Simulation summary

1. Ta9Fe21Al10 (P4/mmm, no. 123): r2SCAN+DMFT at 600 K with a fixed double counting (remark: sensitive to the assumed scattering) paramagnet's power factor at 600 K by DMFT 2.8 μW/(cm K²)
2. MnGe5Te6Se (R3m, no. 160), double counting: fixed, bands: r2scan, kelvin: 600: r2SCAN+DMFT at 600 K with a fixed double counting (remark: with mostly assumed scattering) paramagnet's power factor at 600 K by DMFT 3.9 μW/(cm K²), paramagnet's electronic thermal conductivity at 600 K by DMFT 7.8 W/(m K)